Simulation summary

S2 W1, sheet, two monolayers in the same orientation, sulfur above sulfur; HSE06@PBE; ionization potential (IP): 5.73 eV
In1 S1, sheet, two monolayers stacked with a 180° twist, sulfur over hollow sites; vdW-DF-cx; ionization potential (IP): 5.96 eV
MoS2, sheet, two layers, parallel, S over Mo; PBE+D3(BJ) (remark: doubtful); ionization potential (IP): 5.43 eV
MoTe2, sheet; PBE; ionization potential (IP): 4.80 eV
WSeTe, sheet, two layers, turned 180°, Te over Se; PBE+D3(BJ) (remark: doubtful); ionization potential (IP): 5.25 eV
Br2 Pb1, sheet, bilayer, 180° twist, Br above subsurface Br; rev-vdW-DF2; ionization potential (IP): 7.16 eV
S1 Se1 Sn1, sheet, parallel bilayer, S-on-Se stacking; r2SCAN+D3(BJ) (remark: doubtful); ionization potential (IP): 6.05 eV
Ga1 In1 S1 Se1, sheet, parallel bilayer, S-on-Se stacking; vdW-DF2 (remark: doubtful); ionization potential (IP): 5.65 eV